Within TASK, the C_Ga substitutional defect near the Al2O3/In0.5Ga0.5As(001) interface (cation-terminated In0.5Ga0.5As face) (distance into In0.5Ga0.5As from interface 1: 2.9 Å (upper cation-terminated (001) face of In0.5Ga0.5As, Al2O3 overlayer)) (remark: one site in one model; a metastable level in HSE06; includes a wider rearrangement of the stack; the defect moves or rebonds away from this site; the same calculation in HSE06 missed its lab check) is found to have an Et − Ev (+1/0), In0.5Ga0.5As of 0.41 eV.

an In vacancy near the pseudomorphic In0.5Ga0.5As/InP(001) interface (distance from interface 1 into InP = 3.7 Å, 4 bonds to P) was studied in r2SCAN (remark: one site in one model; a metastable level in HSE06; the defect moves or rebonds away from this site; not converged with the cell's size; the same calculation in HSE06 missed its lab check), where its Et − Ev (-1/-2), In0.5Ga0.5As equals 0.16 eV.